Computed values

compound & space group & case & theory & remark & highest zone-center phonon [cm-1] \\
\hline
K2NaH2F & Cm & -2.4% biaxial strain in the (001) plane & DFT-PBEsol & without LO-TO splitting & 902 \\
tetrataenite (NiFe) & - & - & optPBE-vdW & without LO-TO splitting & 281 \\